DFT results

When AlNOF4 (Pc) is calculated with r2SCAN+rVV10, the net spin moment is 0.0 μ_B/atom.
When In3As2P (P3m1) is calculated with r2SCAN with spin-orbit coupling, the spin-orbit split-off energy ΔSO (r2SCAN) is 0.278 eV, the spin splitting at the top of the valence band with the r2SCAN meta-GGA is 0.000 meV, the coefficient of the k-linear term in the valence-band-edge spin splitting calculated with r2SCAN is 0.02 eV Å, the Rashba-like share of the spin pattern at the top of the valence band (r2SCAN meta-GGA) is 0.00 % and the CBM spin splitting (r2SCAN) is 0.000 meV.
When Be3GePN5 (P2_1) is calculated with r2SCAN, the net spin moment is 0.0 μ_B/atom.
When BiScSe2 (R-3m) is calculated with r2SCAN+rVV10, the net spin moment is 0.0 μ_B/atom.
When Ca2CrNbO6 (P21/c) is calculated with r2SCAN+U, the volumetric mass density is 4.65 g/cm³ and the ΔE vs. competing phases is -26 meV per atom.
We ran r2SCAN, with independent particles on TiWRe2 (Fm-3m) and found that its thin-film extinction coefficient (k) at λ = 193 nm is 3.43, its real part of the film's complex refractive index at 193 nm is 1.33 and its thickness for OD 3 at 193 nm is 31 nm.
When Ti2PoO6 (C2) is calculated with HSE06 (remark: without LO-TO splitting), the highest phonon wavenumber at q = 0 (without LO–TO splitting) is 754 cm^-1.
We ran r2SCAN+U on Pd2TiO6 (P4_2/mnm) and found that its formation energy per atom is -1.4 eV/atom.